Simulation summary

Task: estimate the r2SCAN+rVV10 result for KNaCa$_2$Bi$_2$ (P4mm, tetragonal).
Answer: mean Bader basin volume (K) 25.8 Å³, mean Bader basin volume (Na) 14.4 Å³, mean Bader basin volume (Ca) 17.1 Å³ and mean Bader basin volume (Bi) 77.0 Å³

Task: estimate the r2SCAN result for RhPtCuGa (F-43m).
Answer: mean Bader basin volume (Rh) 15.4 Å³, mean Bader basin volume (Pt) 17.9 Å³, mean Bader basin volume (Cu) 10.1 Å³ and mean Bader basin volume (Ga) 10.3 Å³

Q: What does r2SCAN give for Hf$_2$In$_2$C (R-3m, rhombohedral)?
A: The mean Bader basin volume (Hf) is 14.3 Å³, the mean Bader basin volume (In) is 27.2 Å³ and the mean Bader basin volume (C) is 14.3 Å³.

Task: estimate the r2SCAN+rVV10 result for Rb2LiVTe4 (Fddd).
Answer: mean Bader basin volume (Rb) 30.1 Å³, mean Bader basin volume (Li) 3.9 Å³, mean Bader basin volume (V) 12.7 Å³ and mean Bader basin volume (Te) 52.8 Å³

Q: What does r2SCAN+rVV10 give for Ba2CePaS6 (P21/c)?
A: The mean Bader basin volume (Ba) is 27.6 Å³, the mean Bader basin volume (Ce) is 20.1 Å³, the mean Bader basin volume (Pa) is 18.4 Å³ and the mean Bader basin volume (S) is 32.2 Å³.

Q: What does r2SCAN give for InTiSe$_2$ (P-6m2, hexagonal)?
A: The mean Bader basin volume (In) is 30.5 Å³, the mean Bader basin volume (Ti) is 10.1 Å³ and the mean Bader basin volume (Se) is 27.6 Å³.

Q: What does r2SCAN+U give for CaZn$_2$MnF$_8$ (I-4, tetragonal)?
A: The mean Bader basin volume (Ca) is 10.9 Å³, the mean Bader basin volume (Zn) is 9.5 Å³, the mean Bader basin volume (Mn) is 9.8 Å³ and the mean Bader basin volume (F) is 13.1 Å³.

Q: What does r2SCAN give for Rh$_3$Bi$_2$As$_2$ (P2$_1$/c, monoclinic)?
A: The mean Bader basin volume (Rh) is 17.9 Å³, the mean Bader basin volume (Bi) is 24.3 Å³ and the mean Bader basin volume (As) is 19.6 Å³.